Calculated properties

We ran r2SCAN on CuBe2 (Fd-3m) and found that its superconducting temperature at other mu star (0.10) is 0.00 K and its superconducting temperature at other mu star (0.16) is 0.00 K.

When tetragonal CaNi2Ge2 (I4/mmm) is calculated with r2SCAN, the superconducting temperature at other mu star (0.10) is 0.80 K and the superconducting temperature at other mu star (0.16) is 0.14 K.

We ran r2SCAN on tetragonal Zr5Ni4Al (P4/m) and found that its superconducting temperature at other mu star (0.10) is 1.4 K and its superconducting temperature at other mu star (0.16) is 0.37 K.

We ran r2SCAN on orthorhombic Ca3Mg4In4 (Immm) and found that its superconducting temperature at other mu star (0.10) is 0.50 K and its superconducting temperature at other mu star (0.16) is 0.00 K.

We ran r2SCAN on tetragonal Zr2Si (I4/mcm) and found that its superconducting temperature at other mu star (0.10) is 0.00 K and its superconducting temperature at other mu star (0.16) is 0.00 K.

When tetragonal Ta4CuGe (I422) is calculated with r2SCAN, the superconducting temperature at other mu star (0.10) is 1.2 K and the superconducting temperature at other mu star (0.16) is 0.25 K.

When cubic HfTa3C4 (Pm-3m) is calculated with PBEsol with spin–orbit coupling, the superconducting temperature at other mu star (0.10) is 7.3 K and the superconducting temperature at other mu star (0.16) is 3.6 K.

We ran r2SCAN on ScGe2 (I41/amd) and found that its superconducting temperature at other mu star (0.10) is 2.8 K and its superconducting temperature at other mu star (0.16) is 0.96 K.

We ran PBEsol with spin–orbit coupling on hexagonal LaPdHg (P-62m) and found that its superconducting temperature at other mu star (0.10) is 0.82 K and its superconducting temperature at other mu star (0.16) is 0.19 K.

When Zr8N5 (P-4m2) is calculated with r2SCAN, the superconducting temperature at other mu star (0.10) is 1.0 K and the superconducting temperature at other mu star (0.16) is 0.14 K.

When hexagonal Ta5Al3C (P6_3/mcm) is calculated with PBEsol with spin–orbit coupling, the superconducting temperature at other mu star (0.10) is 0.29 K and the superconducting temperature at other mu star (0.16) is 0.00 K.

When tetragonal Pt2PdIn (P4/mmm) is calculated with r2SCAN, the superconducting temperature at other mu star (0.10) is 0.36 K and the superconducting temperature at other mu star (0.16) is 0.00 K.

When rhombohedral V2WMo2 (R-3m) is calculated with r2SCAN, the superconducting temperature at other mu star (0.10) is 0.00 K and the superconducting temperature at other mu star (0.16) is 0.00 K.

When tetragonal CaPt3P (P4/nmm) is calculated with PBEsol with spin–orbit coupling, the superconducting temperature at other mu star (0.10) is 5.6 K and the superconducting temperature at other mu star (0.16) is 3.4 K.

We ran r2SCAN on tetragonal YTiPt6 (P4/mmm) and found that its superconducting temperature at other mu star (0.10) is 0.00 K and its superconducting temperature at other mu star (0.16) is 0.00 K.

When orthorhombic YRhSi (Pnma) is calculated with r2SCAN, the superconducting temperature at other mu star (0.10) is 0.63 K and the superconducting temperature at other mu star (0.16) is 0.00 K.

When hexagonal Hf4AlC2S (P-6m2) is calculated with PBEsol with spin–orbit coupling, the superconducting temperature at other mu star (0.10) is 0.00 K and the superconducting temperature at other mu star (0.16) is 0.00 K.

We ran r2SCAN on rhombohedral Sr2N (R-3m) and found that its superconducting temperature at other mu star (0.10) is 0.00 K and its superconducting temperature at other mu star (0.16) is 0.00 K.

We ran r2SCAN on Y3Ni4B4C3 (I4/mmm) and found that its superconducting temperature at other mu star (0.10) is 0.24 K and its superconducting temperature at other mu star (0.16) is 0.00 K.

We ran r2SCAN on Ti2GeSi (Amm2) and found that its superconducting temperature at other mu star (0.10) is 0.00 K and its superconducting temperature at other mu star (0.16) is 0.00 K.

We ran r2SCAN on orthorhombic Y2GaP (Cmcm) and found that its superconducting temperature at other mu star (0.10) is 0.00 K and its superconducting temperature at other mu star (0.16) is 0.00 K.

When SrCaN (C2/m) is calculated with r2SCAN, the superconducting temperature at other mu star (0.10) is 0.00 K and the superconducting temperature at other mu star (0.16) is 0.00 K.

When tetragonal SrAuSi3 (I4mm) is calculated with r2SCAN, the superconducting temperature at other mu star (0.10) is 2.3 K and the superconducting temperature at other mu star (0.16) is 0.66 K.

We ran r2SCAN on tetragonal Mg2Rh4GaSn (P4/mmm) and found that its superconducting temperature at other mu star (0.10) is 0.00 K and its superconducting temperature at other mu star (0.16) is 0.00 K.